Calculated properties

Crystal & Space group & Method & Remark & Result \\
\hline
Ge6SSeTe4 & P3m1 & DFT-LDA & - & shear modulus (Hill average) 28.99 GPa; Young's modulus (Hill average) 72.35 GPa; elastic constant C11 113.8 GPa; elastic constant C12 26.80 GPa \\
SnSi7C8 & R3m & SevenNet-0 (machine-learned potential) & - & shear modulus (Hill average) 106.4 GPa; Young's modulus (Hill average) 268.9 GPa; elastic constant C11 332.3 GPa; elastic constant C12 119.2 GPa; elastic constant C13 104.6 GPa; elastic constant C33 386.1 GPa \\
orthorhombic InS & Pnnm & PET-MAD-S 1.6+D3(BJ) (machine-learned potential) & - & shear modulus (Hill average) 21.55 GPa; Young's modulus (Hill average) 53.56 GPa; Poisson's ratio (Hill average) 0.242; longitudinal speed of sound in a polycrystal 3.522 km/s; transverse speed of sound in a polycrystal 2.053 km/s; elastic Debye temperature 235.6 K \\
BiBr4Cl2InRb2 & P1, triclinic & PET-MAD-S 1.6 (machine-learned potential) & - & shear modulus (Hill average) 4.63 GPa; Young's modulus (Hill average) 12.33 GPa; highest zone-centre vibration of the computed cell 216.9 cm⁻¹; energy of mixing from Rb2InBiCl6 and Rb2InBiBr6 in the R3 structure 0.673 meV/atom; Poisson's ratio (Hill average) 0.330; longitudinal speed of sound in a polycrystal 2.168 km/s \\
AlFeMgO4 & Imma, orthorhombic & GGA-PBEsol & not the ground state & shear modulus (Hill average) 87.44 GPa; Young's modulus (Hill average) 226.7 GPa; largest spin moment on one atom 3.719 μB; Poisson's ratio (Hill average) 0.296; longitudinal speed of sound in a polycrystal 8.575 km/s; transverse speed of sound in a polycrystal 4.615 km/s \\
TaPtCu4 & F-43m & HSE & - & shear modulus (Hill average) 95.06 GPa; Young's modulus (Hill average) 246.5 GPa; elastic constant C11 333.5 GPa; elastic constant C12 136.1 GPa; elastic constant C44 92.71 GPa; Poisson's ratio (Hill average) 0.296 \\
Sr4Ga2SiGeN2 & Pm & PET-OMat-S (machine-learned potential) & - & shear modulus (Hill average) 32.39 GPa; Young's modulus (Hill average) 79.53 GPa; highest zone-centre vibration of the computed cell 591.4 cm⁻¹; energy of mixing from Sr2GaGeN and Sr2GaSiN in the P21/m structure 0.488 meV/atom; Poisson's ratio (Hill average) 0.228; longitudinal speed of sound in a polycrystal 4.602 km/s \\
Bi8Se5STe6 & Pm & PET-MAD-S 1.6+D3(BJ) (machine-learned potential) & - & shear modulus (Hill average) 19.35 GPa; Young's modulus (Hill average) 48.88 GPa; highest zone-centre vibration of the computed cell 202.6 cm⁻¹; energy of mixing from Bi4Se3Te3 and Bi4S3Te3 in the R3m structure -0.351 meV/atom; Poisson's ratio (Hill average) 0.263 \\
As3Cd2PPb2 & C2, monoclinic & BEEF-vdW & - & shear modulus (Hill average) 17.55 GPa; Young's modulus (Hill average) 45.96 GPa; highest zone-centre vibration of the computed cell 258.0 cm⁻¹; Poisson's ratio (Hill average) 0.309; longitudinal speed of sound in a polycrystal 3.261 km/s; transverse speed of sound in a polycrystal 1.713 km/s \\
AlCo4Ga3 & P4/mmm, tetragonal & SevenNet-0 (machine-learned potential) & - & shear modulus (Hill average) 63.31 GPa; Young's modulus (Hill average) 171.1 GPa; elastic constant C11 235.8 GPa; elastic constant C12 169.7 GPa; elastic constant C13 169.1 GPa; elastic constant C33 237.3 GPa \\
Al2CaIn2Se7SrTe & P1, triclinic & PET-MAD-S 1.6+D3(BJ) (machine-learned potential) & - & shear modulus (Hill average) 18.62 GPa; Young's modulus (Hill average) 47.24 GPa; highest zone-centre vibration of the computed cell 386.9 cm⁻¹; energy of mixing from SrCaIn2Al2Te8 and SrCaIn2Al2Se8 in the P422 structure 7.842 meV/atom; Poisson's ratio (Hill average) 0.269; longitudinal speed of sound in a polycrystal 3.575 km/s \\
MgY2S3 & P-3m1 & PET-OMAD-S (machine-learned potential) & - & shear modulus (Hill average) 43.68 GPa; Young's modulus (Hill average) 112.4 GPa; elastic constant C11 135.5 GPa; elastic constant C12 54.03 GPa; elastic constant C13 68.63 GPa; elastic constant C33 136.8 GPa \\
AgHgS & C2/m, monoclinic & r²SCAN & - & shear modulus (Hill average) 6.01 GPa; Young's modulus (Hill average) 16.80 GPa; Poisson's ratio (Hill average) 0.398; longitudinal speed of sound in a polycrystal 2.131 km/s; transverse speed of sound in a polycrystal 0.879 km/s; elastic Debye temperature 102.3 K \\
CaMgHg2Zn3S7 & Cm & MACE-MPA-0 (machine-learned potential) & - & shear modulus (Hill average) 16.66 GPa; Young's modulus (Hill average) 45.25 GPa; highest zone-centre vibration of the computed cell 335.6 cm⁻¹; energy of mixing from Mg2Hg2Zn3S7 and Ca2Hg2Zn3S7 in the Cm structure 4.582 meV/atom; Poisson's ratio (Hill average) 0.358; longitudinal speed of sound in a polycrystal 4.138 km/s \\
CaZnPtGe2 & I-4m2 & PET-OMat-S (machine-learned potential) & - & shear modulus (Hill average) 20.18 GPa; Young's modulus (Hill average) 55.64 GPa; elastic constant C11 114.1 GPa; elastic constant C12 37.55 GPa; elastic constant C13 65.94 GPa; elastic constant C33 136.5 GPa \\
HfMg3Pd4 & P4/mmm, tetragonal & PET-OMat-S (machine-learned potential) & - & shear modulus (Hill average) 20.68 GPa; Young's modulus (Hill average) 57.79 GPa; elastic constant C11 97.47 GPa; elastic constant C12 91.07 GPa; elastic constant C13 90.88 GPa; elastic constant C33 101.9 GPa \\
Mn3TaV2 & P4/mmm, tetragonal & MACE-MPA-0 (machine-learned potential) & - & shear modulus (Hill average) 85.47 GPa; Young's modulus (Hill average) 230.0 GPa; elastic constant C11 430.1 GPa; elastic constant C12 132.0 GPa; elastic constant C13 177.2 GPa; elastic constant C33 396.2 GPa \\
Al5Ga2N7 & Imm2, orthorhombic & GGA-PBEsol & - & shear modulus (Hill average) 114.4 GPa; Young's modulus (Hill average) 287.5 GPa; Poisson's ratio (Hill average) 0.257; Vickers hardness (empirical estimate) 17.27 GPa \\
PdSc3Sn2 & P4/mmm, tetragonal & SevenNet-l3i5 (machine-learned potential) & - & shear modulus (Hill average) 13.82 GPa; Young's modulus (Hill average) 39.02 GPa; elastic constant C11 102.0 GPa; elastic constant C12 56.64 GPa; elastic constant C13 62.04 GPa; elastic constant C33 97.46 GPa \\
HfP2Pd2 & P-3m1, trigonal & PET-MAD-S 1.6 (machine-learned potential) & - & shear modulus (Hill average) 63.97 GPa; Young's modulus (Hill average) 168.1 GPa; elastic constant C11 235.6 GPa; elastic constant C12 124.0 GPa; elastic constant C13 103.7 GPa; elastic constant C33 221.9 GPa \\
NbO4Yb & I41/amd, tetragonal & r²SCAN & - & shear modulus (Hill average) 37.91 GPa; Young's modulus (Hill average) 104.9 GPa; elastic constant C11 258.8 GPa; elastic constant C12 89.89 GPa; elastic constant C13 93.59 GPa; elastic constant C33 279.5 GPa \\
CuInSn2 & P4/mmm & PET-OMat-S (machine-learned potential) & - & shear modulus (Hill average) 14.07 GPa; Young's modulus (Hill average) 38.34 GPa; elastic constant C11 81.75 GPa; elastic constant C12 30.23 GPa; elastic constant C13 29.97 GPa; elastic constant C33 73.42 GPa \\
Cu3Ni4Zn & I4/mmm, tetragonal & PET-OMat-S (machine-learned potential) & - & shear modulus (Hill average) 46.90 GPa; Young's modulus (Hill average) 128.7 GPa; elastic constant C11 294.3 GPa; elastic constant C12 45.03 GPa; elastic constant C13 161.9 GPa; elastic constant C33 178.9 GPa \\
O6PrSbSr2 & P21/c, monoclinic & SevenNet-l3i5 (machine-learned potential) & - & shear modulus (Hill average) 58.45 GPa; Young's modulus (Hill average) 151.0 GPa; Poisson's ratio (Hill average) 0.292 \\